Computed values

With DFT (PBEsol), we obtain for the (100) surface of VNbO4 (space group P-421m) (9.4 Å film) a vacuum work function of 5.29 eV.

Calculations on a neutral Y vacancy in YRh4Ga2Al (space group R-3m) (32-atom cell, from the pure elements) with r2SCAN+SOC yield a defect formation enthalpy ΔH_f of 3.05 eV.

Calculations on Br3 Cs1 Ni1 (11-20) (space group P63/mmc) (d_slab = 7.4 Å) with DFT-LDA yield an IP of 5.15 eV.

With DSH, we obtain for Au2 Cs3 K1 P2 (space group Pm) a calculated largest E_g near the Fermi energy of 1.806 eV and a calculated energy of the lowest unoccupied state relative to the highest occupied state of 1.806 eV.

With HSE06 hybrid DFT, we obtain for a (100) film of Nb3W4Mo4 (about 14 Å thick (on the ordered crystal's own axes), with Co for the outermost W) a calculated E_g of 0.00 eV.

Calculations on Au1 C8 Si7 (space group Cm) (short dopant–dopant distance) with DFT-LDA (remark: doubtful: it includes the strain energy of another functional's geometry) yield a pair binding energy (negative = bound) of -1.621 eV.

With r2SCAN meta-GGA, we obtain for Zn_Ag (site 2 of 5) in Ag10 La1 Sr1 (space group Pmmm) (site fraction 1/20) a substitution energy of -0.11 eV.

With BEEF-vdW, we obtain for Co2 Hf3 Zr1 (space group Pmc21) a near-Fermi-level density of states (DOS, window half-width ≈ 0.4 eV) of 0.800 states/eV per atom.

Calculations on Ba1 Cr1 Cu1 Te3 (0 1 0) (space group P21/m) (d_slab = 10.5 Å) with HISS yield a magnetic moment per atom of 0.50 μ_B/atom.

With r2SCAN+D3(BJ)-ATM, we obtain for Cu_Mg in Cd2 Hg1 Mg1 S4 (space group I-42m) (site fraction 1/4) (remark: doubtful) a total spin magnetic moment of the cell of 0.407 μ_B and a largest on-site spin moment of 0.166 μ_B.

Calculations on an ultrathin sheet of In2 Sc1 Se4 (space group R-3m) (layer count 1) with rev-vdW-DF2 yield a cleaving energy of 0.30 J/m^2.

With r2SCAN meta-GGA, we obtain for Mo3 Nb1 W2 (0 1 0) (space group Cmmm) (d_slab = 9.5 Å) a vacuum work function of 3.88 eV.

Calculations on As1 Ti2 (0 0 1) (space group Pnma) (d_slab = 16.3 Å) with DFT (PBEsol) yield a surface energy σ of 1.99 J/m^2.

With HSE06 hybrid DFT, we obtain for NbNi2Sn (space group Fm-3m) (remark: doubtful: it includes the strain energy of another functional's geometry) a formation energy per atom of -0.29 eV per atom.

With DFT (PBEsol), we obtain for V_As⁰ (next to 4 Sc and 2 Ti) in As5 Sc4 Ti1 (space group I4/m) (40-site supercell) a near-Fermi-level density of states (DOS, window half-width ≈ 0.4 eV) of 0.381 states/eV per atom.

Calculations on F substituting for O (site 4 of 8) in NbWV2O8 (space group Cm) (1 in 24) with HSE06 hybrid DFT (remark: doubtful: it includes the strain energy of another functional's geometry) yield a substitution energy of 0.03 eV.